Ga4Al3As3Sb4 (space group R3m) by MACE-MPA-0 (machine-learned potential) → shear modulus (Hill average) 26.79 GPa, Young's modulus (Hill average) 68.88 GPa, elastic constant C11 94.79 GPa, elastic constant C12 34.88 GPa, elastic constant C13 29.05 GPa, elastic constant C33 106.7 GPa